Simulation summary

the aqueous reaction SiF3(NHBH2) + H3PO4 → BH2(NH2) + SiF3(OP(O)(OH)2), undissociated molecules at 1 mol/L in pure water, no explicit solvent
functional: DLPNO-CCSD(T)/CBS//B3LYP-D4 plus ωB97M-V/SMD solvation
remark: checked against only a few measurements
change in Gibbs energy on reaction at 25 °C: -32.2 kJ/mol

RhH(PF3)4 adsorbed on H-precovered Rh(111) with 7.6 H atoms per nm², slab cell with a surface area of 1.57 nm²
functional: rev-vdW-DF2
remark: this method missed its lab check on clean surfaces
adsorption energy, with more negative values meaning stronger binding: -1.49 eV

reaction Ni(iPr-dad)2* → Ni(iPr-dad)* + iPr-dad* on Al-terminated NiAl(100), iPr-dad: 1,4-diisopropyl-1,4-diazabutadiene
functional: optB88-vdW//rev-vdW-DF2
remark: the same calculation in rev-vdW-DF2 missed its lab check; the path may rise further; only an estimate, as no saddle converged
activation barrier relative to the adsorbed reactant: 0.11 eV
ETS relative to the gas-phase reactant: -2.80 eV

Ta2C (P-3m1), migration of the Ru interstitial
functional: HSE06 on r2SCAN geometries
remark: not checked against measurements; a hybrid on so coarse a k-mesh is unreliable in a metal
migration energy in the (001) plane: 3.00 eV

shorted thin-film capacitor of wurtzite-structured AlN(0001) with Ti-terminated TiN(111) as top and bottom electrodes, 8 cation planes thick, rock-salt TiN strained to fit the film, abrupt single-domain model, with 2/3 N added for each outermost cation at its top interface, polarized away from the top interface
functional: PBEsol on r2SCAN+rVV10 geometries
remark: the same calculation in HSE06 missed its lab check; an electrode reconstructed
electron barrier height for polarization directed away from the interface: 2.68 eV
φBn at the interface where P points from the film into the electrode: 2.11 eV
Schottky barrier for holes ΦBp (P away from the contact): 1.52 eV
depth of the valence-band maximum below the electrode Fermi level (P toward the interface): 2.09 eV

Si(100)-(2×1):H with one H per dimer atom, etch step (*Si)2(*SiH)Si• + CF4(g) → (*Si)2(*SiH)SiF + CF3(g) (the dangling bond taking F from CF4), A_cell = 1.18 nm²
functional: rev-vdW-DF2//r2SCAN+rVV10
remark: not checked against measurements
binding energy of the reactant to the surface (negative if bound): -0.17 eV
energy of reaction for infinitely separated reactants and products: -0.25 eV
energy of reaction from infinitely separated reactants to surface-bound products prior to desorption: -0.38 eV
E_des of the gaseous product: 0.13 eV

amorphous In-Ga oxide (In:Ga = 2:1), O atom (bonded to 4 In; 3.15 Å from the defect) at interstitial H (charge -1; as a hydroxyl; nearest metals Ga at 2.3 Å, In at 2.4 Å, In at 2.5 Å, In at 2.7 Å and In at 2.8 Å)
functional: LAK on r2SCAN geometries
remark: such values missed their lab check; a learned potential made the glass; it may ionize in a larger cell; metals trap two of the electrons, and in HSE06 such forms are almost never as stable as charge +1
¹⁷O NMR quadrupolar coupling parameter C_Q: 1.42 MHz

Ni2Si (Pnma), S_{i}, preferred site, S from H2S with H2 evolution
functional: PBEsol on rescaled r2SCAN geometries
remark: not checked against measurements; the small cell strains the interstitial, raising its energy
solution energy without ZPE correction: 4.35 eV
ΔE_sol (with r2SCAN ZPE correction): 4.28 eV

Pd2Si (P-62m), Ca_{Si}, most stable of the symmetry-inequivalent sites
functional: RPBE on r2SCAN geometries
remark: not checked against measurements
solution energy of Ca relative to bulk Ca and bulk Si: 0.82 eV

reorganized form of the bare monoclinic ZrO2 (001) facet after HCl adsorption to a coverage of 8.4 nm⁻², 1.07 nm² slab cell
functional: r2SCAN+rVV10
remark: a rebuilt layer, which a real surface needn't reach
back bonds broken per computational cell: 4

bixbyite In2O3 (Ia-3), (O_{i}–Ti_{In}) defect complex, charge +2, spin 1/2, on the In site with 6 O at a mean 2.19 Å, about C1 symmetry, nucleus: In with 6 O at 2.08 to 2.29 Å, 3.21 Å from the atom with the most spin
functional: HSE
remark: the isotropic part lacks core polarization
¹¹⁵In isotropic hyperfine constant: -17.0 MHz
anisotropic ¹¹⁵In hyperfine interaction constant b (A∥ = a + 2b): -0.32 MHz

amorphous indium gallium zinc oxide with an atomic ratio of In:Ga:Zn = 3:2:1, Zn atom (bonded to 4 O at 1.95 to 1.97 Å), sample 3, generated by quenching, no defect introduced
functional: r2SCAN with semicore states
remark: such values missed their lab check; a learned potential made the glass; the sign means little, as η is near 1
⁶⁷Zn NQCC (C_Q): 10.8 MHz

(111)-oriented TiN with one NH on every N site of the next growth layer, surface N atom (bonded to 3 Ti, and to Al of the adsorbate; 0.1 Å above the adsorbate-free surface's top heavy atom) beside intact adsorbed AlCl3, surface coverage 1.08 nm⁻²
functional: PBEsol ΔSCF on r2SCAN+rVV10 geometries
remark: its lab check passed, but had no case like this; an idealized termination; a bond of the surface opens
N 1s binding energy (referenced to the Fermi level, calibrated to one measured line): 396.22 eV
N 1s CLS relative to the substrate component: -1.22 eV

quartz (SiO2) (P3221), (Sn_{Si}–C_{O}) defect complex, ground-state configuration in each charge state
functional: DD-r2SCAN
remark: not checked against measurements
trace of the relaxation volume tensor for q = -1, EF at the VBM: 26.2 Å^3
relaxation volume at charge -1, Fermi level at the bottom of the conduction band: 5.5 Å^3

hydroxylated (0001) slab of wurtzite ZnO (bridging OH: 5.6 nm⁻²), C atom (bonded to 2 H, C and S) of intact adsorbed EtSH, surface coverage 0.92 nm⁻²
functional: HSE06 ΔSCF on r2SCAN+rVV10 geometries
remark: not checked against measurements; the slab has an unscreened polarization field; at best metastable, as a reacted form is lower; a bond of the surface opens
C 1s BE shift from C bonded to 2 H, C and S in gaseous EtSH: -2.06 eV

β-Si3N4(10-10) covered with NH2 (4.5 nm⁻²) and NH (4.5 nm⁻²), band of the Si-N stretch of NH2 bonded to Hf and Si (mixed with the rock of NH2 bonded to Hf and Si; one mode per cell) at the reacting site after the step N-H* + HfCl4 → N-HfCl3* + HCl, 1.3 nm² per periodic cell
functional: rev-vdW-DF2
remark: not checked against measurements; the product may have lower forms
absolute IR intensity A per cell (E-field perpendicular to the surface): 2.6 km/mol

amorphous InZnO_x (In/Zn = 1/3), Zn atom (neighbours O at 1.94, 1.96 and 1.97 Å; H at 1.69 Å; nearest metal Zn at 2.66 Å; 1.69 Å from the defect) at an O vacancy holding two H (charge 0; as two H on metals; the missing O was bonded to 1 In and 3 Zn; nearest metals In at 2.0 Å, Zn at 2.1 Å, Zn at 2.1 Å, Zn at 2.3 Å and In at 3.3 Å)
functional: r²SCAN
remark: such values missed their lab check; a learned potential made the glass
⁶⁷Zn NQCC (C_Q): -12.8 MHz
quadrupole asymmetry parameter η: 0.75

clean W(110) surface, C atom (in C8H23N4Ti; bonded to 2 H and N, and to 3 W of the surface; one of 2 alike) of reacted Ti(NMe2)4 (split into C8H23N4Ti (on W) and H (on W)), surface coverage 0.88 nm⁻²
functional: r2SCAN ΔSCF on r2SCAN+rVV10 geometries
remark: not checked against measurements; other products may be lower
core-level C 1s binding-energy shift (relative to C bonded to 3 H and N in gaseous Ti(NMe2)4, a mean over 8 such atoms, after adding the adsorbate-free surface's work function): -0.45 eV
initial-state part of the C 1s shift (relative to C bonded to 3 H and N in gaseous Ti(NMe2)4, a mean over 8 such atoms, after adding the adsorbate-free surface's work function): 2.85 eV
final-state (screening) part of the C 1s shift (relative to C bonded to 3 H and N in gaseous Ti(NMe2)4, a mean over 8 such atoms, after adding the adsorbate-free surface's work function): -3.30 eV

Ir(C2H4)2Cp adsorbed on Ir(211) precovered with 5.5 H per nm², slab cell with a surface area of 1.82 nm²
functional: rev-vdW-DF2
adsorbate net charge from Bader charge analysis: -0.21 e
adsorption-induced work function change: -0.96 eV

B atom occupying an W site in amorphous WN, arithmetic mean over sites
functional: r²SCAN
remark: not checked against measurements; a learned potential made the glass; some hops differ from the host atom's; only 1 site gave a value; sites were chosen for an easy hop of the host's atom
ΔQ relative to W self-diffusion (ΔEm − Eb, vacancy mechanism, Eb > 0 for attraction): 1.18 eV

near-interfacial C_i defect in the SiO2-on-4H-SiC(1-100) structure, 5.1 Å into the amorphous SiO2 from interface 2, bonded to 1 O + 1 Si at charge +2, bonded to 1 O + 2 Si at charge -2, Fermi level at the VBM of 4H-SiC, against graphite
functional: HSE
remark: one site in one model; includes a wider rearrangement of the stack; the defect moves or rebonds away from this site; not converged with the cell's size; not checked against measurements
formation energy for a defect charge of +2: 1.66 eV

the gas-phase reaction Ag(iPr-amd) → Ag + iPr-amd, iPr-amd: N,N'-diisopropylacetamidinato
functional: a collision-limit estimate on ωB97M-V//PBE0-D3(BJ)
remark: not checked against measurements
log10 of the upper-bound first-order rate constant (s⁻¹) in the high-pressure limit at 300 °C: -1.9
log10 of the upper-bound first-order rate constant (s⁻¹) in the high-pressure limit at 400 °C: 1.0

AlN, (O_{N}–Ge_{Al}) defect complex, charge +1, spin 1/2, about Cs symmetry, nucleus: Ge with 3 N at 1.89 to 1.90 Å, part of the defect and with the most spin
functional: DD-PBE0 on HSE06 geometries
remark: this charge is never the stable one
⁷³Ge NQCC (eQV_zz/h): -7.98 MHz
integrated spin magnetization in the atom's Voronoi volume: 0.434 electrons

Mo substituting for Al near the interface of amorphous Al2O3 on single-layer MoS2, 2.9 Å into the amorphous Al2O3 from interface 1, at a site bonded to 4 O, Fermi level at the VBM of monolayer MoS2, against bcc Mo and fcc Al
functional: r2SCAN+rVV10
remark: one site in one model; not converged with the cell's size; not checked against measurements
formation energy for a defect charge of +1: 3.10 eV

the reaction N2H4* → 2 NH2* on Mo(110) precovered with 2.3 acac per nm², 1.75 nm² cell, acac: acetylacetonate
functional: rev-vdW-DF2
remark: this method missed its lab check on clean surfaces' barriers; the layer has a lower arrangement that the search missed; the clean surface's cell may differ in width
coverage-induced shift of the transition-state energy from its clean-surface value, both relative to the gas phase: 0.12 eV

4H-SiC, Au_{Si}, 4H polytype, charge -1, spin 1, on the hexagonal site of Si, about Cs symmetry, nucleus: C with 3 Si at 1.83 to 1.84 Å and 1 Au at 2.14 Å, 2.14 Å from the atom with the most spin, mean of 2 alike
functional: HSE
remark: the ground state is unsure
A_iso(¹³C): 20.8 MHz
dipolar part of the ¹³C hyperfine interaction, (A∥ − A_iso)/2: 15.0 MHz
integrated spin magnetization in the atom's Voronoi volume: 0.339 electrons
PAW-sphere s spin population of the atom: 0.012 electrons
Np↑ − Np↓ in the atom's PAW sphere: 0.181 electrons

Ti on Hf's site in amorphous Hf41Si11N48, mean over sites
functional: PBEsol on r2SCAN geometries
remark: not checked against measurements; a learned potential made the glass; sites were chosen for an easy hop of the host's atom
energy gained on bringing a Hf vacancy from far away to a neighbouring site: -0.26 eV
vacancy-mediated migration barrier into an adjacent Hf vacancy: 1.15 eV
ΔQ relative to Hf self-diffusion (ΔEm − Eb, vacancy mechanism, Eb > 0 for attraction): -0.36 eV

A-La2O3, (Ge_{La}–Al_{La}) defect complex, charge 0, spin 1/2, about C1 symmetry, nucleus: O with 5 La at 2.43 to 2.80 Å, 3.11 Å from the atom with the most spin, mean of 2 alike
functional: HSE
remark: this charge is never the stable one
¹⁷O Fermi contact term: -12.2 MHz
¹⁷O anisotropic hfi parameter (A∥ − a)/2: -4.78 MHz
electric quadrupole interaction constant eQV_zz/h of O-17: 1.10 MHz
η: 0.32
integrated spin magnetization in the atom's Voronoi volume: 0.036 electrons
PAW-sphere s spin population of the atom: 0.002 electrons

clean Co(0001) surface, C atom (in C2H5; bonded to 3 H and C, and to Co of the surface) of the adsorbed product of the step ZnEt2 → ZnEt* + Et*, surface coverage 1.19 nm⁻²
functional: PBEsol ΔSCF on r2SCAN+rVV10 geometries
remark: not checked against measurements; the product may have lower forms
C 1s core-level shift vs. C bonded to 3 H and C in gaseous DEZ (adsorbate-free surface work function added): -0.71 eV

the aqueous cleavage of the Si-O bond of Si(OSiH3)(OH)2-OSiH3 (a cluster model of SiO2) by acid hydrolysis with H3O⁺, 4 further explicit waters, etchant at 1 mol/L, associative path
functional: PBE0-D3(BJ)/SMD//B3LYP-D4
remark: this method missed its lab check; probably too high, as the hydronium must stay beside the bond
reactant-complex free energy at 25 °C, referenced to the free reactants: 17.8 kJ/mol
free-energy difference at 25 °C (first intermediate, an adduct, minus separated reactants): 72.1 kJ/mol
Gibbs free energy change from the separated reactants to the second intermediate, an adduct, at 25 °C: 83.2 kJ/mol
Gibbs free energy of the third intermediate (adduct) relative to the separated reactants at 25 °C: 83.9 kJ/mol
free energy of the product complex with respect to the isolated reactants at 25 °C: 39.0 kJ/mol

amorphous indium gallium zinc oxide with an atomic ratio of In:Ga:Zn = 4:1:1, O atom (of those within 4 Å) whose 1s level changes most at an O vacancy (charge 0)
functional: LAK with a full core hole on r2SCAN geometries
remark: such values missed their lab check; a learned potential made the glass; some sites may ionize in a larger cell; some sites aren't minima in HSE06; some sites include a lasting rearrangement of the glass
1σ width of the distribution of O K-edge absorption centroid shifts over 25 sites: 0.18 eV
defect-induced shift of the O K-edge XANES centroid for the same atom (mean of the 4 sites with 2 In + 1 Ga coordination): -0.19 eV
defect-induced shift of the O K-edge XANES centroid for the same atom (mean of the 3 sites with 2 In + 1 Zn coordination): 0.03 eV
ΔE_centroid(O K-edge), defect minus pristine at the same atom, mean of 3 sites bonded to 3 In: -0.15 eV
defect-induced shift of the O K-edge XANES centroid for the same atom (mean of the 3 sites with 3 In + 1 Zn coordination): 0.01 eV
ΔE_centroid(O K-edge), defect minus pristine at the same atom, mean of 6 sites bonded to 4 In: -0.20 eV

bare Cu(100) following fluorine adsorption, 15.8 × 10¹⁴ cm⁻² F added, 1.01 nm² slab cell
functional: r2SCAN+rVV10
remark: a rebuilt layer, which a real surface needn't reach
initial mean Bader charge on lifted surface Cu with 4 bonds to added F: -0.02 e
post-modification mean Bader charge, lifted surface Cu bonded to 4 added F: 1.36 e
average length of the intact Cu–Cu back bonds before surface modification, for a lifted surface Cu that binds 4 added F: 2.518 Å
post-modification mean bond distance of intact back bonds to Cu for lifted surface Cu coordinated by 4 added F: 3.040 Å